Calculated properties

We ran transition-state theory on r2SCAN+rVV10 on the reaction SiH2Cl2(g) → SiH2Cl* + Cl* (dissociative adsorption) at two bonded surface atoms (bare Si and bare Si) on otherwise H-passivated Si(110) surface (A = 1.25 nm² per surface cell) (remark: this method missed its lab check on barriers) and found that its log10 k_ads→TS (k in s⁻¹) at 800 °C is 11.5 and its log10 k_ads→TS (k in s⁻¹) at 1000 °C is 11.5.